First-principles data

Q: What does HSE06 give for F on O's site next to interstitial H in cubic Y2O3 (Ia-3) (charge -1, spin 1/2, about C1 symmetry, nucleus: F with 4 Y at 2.35 to 2.46 Å and 1 H at 2.48 Å, part of the defect, 2.35 Å from the atom with the most spin) (remark: in a test radical the isotropic part was over 25% off the all-electron value)?
A: The ¹⁹F hyperfine A-tensor eigenvalue with the smallest absolute value is 6.50 MHz, the intermediate-magnitude principal value of the ¹⁹F hyperfine tensor is 9.15 MHz, the principal fluorine-19 hyperfine coupling of greatest magnitude is 12.8 MHz and the core-polarization contribution to the isotropic ¹⁹F hyperfine constant is -0.96 MHz.

Task: estimate the HSE06 result for Cd on the Ga site next to F at an interstitial site in GaN (charge -1, spin 1/2, about C1 symmetry, nucleus: F with 3 Ga at 1.99 to 2.17 Å, 1 N at 2.24 Å and 1 Cd at 2.37 Å, part of the defect, 2.24 Å from the atom with the most spin) (remark: in a test radical the isotropic part was over 25% off the all-electron value).
Answer: ¹⁹F hyperfine A-tensor eigenvalue with the smallest absolute value 2.41 MHz, intermediate-magnitude principal value of the ¹⁹F hyperfine tensor 4.45 MHz, principal fluorine-19 hyperfine coupling of greatest magnitude 289 MHz and core-polarization contribution to the isotropic ¹⁹F hyperfine constant -62.6 MHz